First-principles data

| Crystal | Space group | System | Method | Remark | Result |
|---|---|---|---|---|---|
| Al adatom on free-standing graphene with a divacancy | - | adsorbed state, relaxed | r2SCAN+rVV10 | the spin state depends on the k-mesh | m_Hirshfeld(Al) 0.00 μ_B; total magnetic moment 0 μ_B |
| Na2Si2O5 in the amorphous state | - | reaction Si-O + H2O → Si-OH + H-O of one molecule with one Si-O bond, for cleavage of one typical 1.56 Å bond between the Si under attack (bound to 4 O) and the departing O (bound to 1 Si and 3 Na, at 112°, 113° and 144° to that bond) | r2SCAN on r2SCAN+rVV10 geometries | the same calculation in r2SCAN+rVV10 missed its lab check on reaction energies; a learned potential made the glass; other bonds change too; the search is unsure in glasses with a metal; the attacked bond doesn't fully break; includes a lasting rearrangement of the glass | reaction energy relative to the gas-phase molecule and the pristine glass (negative = exothermic) 0.25 eV |
| the reaction BF* → B* + F* on Ir(111) | - | - | rev-vdW-DF2 | - | breaking B-F bond distance at the TS 2.76 Å; modulus of the imaginary harmonic frequency of the transition structure on a rigid slab 58 cm^-1; net adsorbate charge at the transition state from Bader analysis -0.11 e; change in forward activation energy on including zero-point energy -0.03 eV |
| the gas-phase dissociative ionization e⁻ + TaCl(NMe2) → Ta(NMe2) + Cl⁺ + 2 e⁻ | - | - | ωB97M-V//ωB97X-D3(BJ) | not checked against measurements; a ground state's spin is unsure; spin-contaminated | thermochemical threshold E_th(0 K) 18.05 eV |
| gas-phase reaction InMe2(dmp) + HF → InMeF(dmp) + CH4 | - | dmp: 3-dimethylaminopropyl | transition-state theory on ωB97M-V//PBE0-D3(BJ) | not checked against measurements; the barrier from the reactants' complex may be much higher | log10 of the pseudo-first-order rate constant in s⁻¹ at 100 Pa of co-reactant and 200 °C 0.6; log10 of the pseudo-first-order rate constant in s⁻¹ at 100 Pa of co-reactant and 300 °C 0.9; log10 of the pseudo-first-order rate constant in s⁻¹ at 100 Pa of co-reactant and 400 °C 1.1 |
| a-In–Ga–Zn–O with cation ratio In:Ga:Zn = 3:2:1 | - | O atom (bonded to 2 In, 1 Ga and 1 Zn at 2.03 to 2.24 Å), sample 2, generated by quenching, no defect introduced | LAK on r2SCAN geometries | such values missed their lab check; a learned potential made the glass | C_Q(¹⁷O) 2.80 MHz |
| rhombohedral LaAlO3 | R-3c | H migration by the interstitial mechanism, path: the lowest for long-range travel within one plane, charge -1 | HSE06 | rough, as the host's stress is far from linear; a rival form or path lies close; not checked against measurements | lowest principal value of the migration dipole tensor, P_saddle − ⟨P_ground⟩ with the ground state averaged over its orientations (positive when it dilates the lattice) -4.7 eV; ΔP_2 (ΔP_1 ≤ ΔP_2 ≤ ΔP_3), principal values of the saddle-point elastic dipole minus the orientation-averaged ground-state dipole, positive = expansive 4.8 eV; max. principal value of the migration dipole tensor, transition state minus orientational average of the ground state (> 0 for expansion) 22.4 eV |
| gas-phase reaction Fe(C2H4)(CO)4 → Fe(CO)4 + C2H4 | - | - | CCSD(T)//PBE0-D3(BJ) | a ground state's spin is unsure; a large T1 diagnostic | enthalpy of bond dissociation at 298 K 161.2 kJ mol⁻¹ |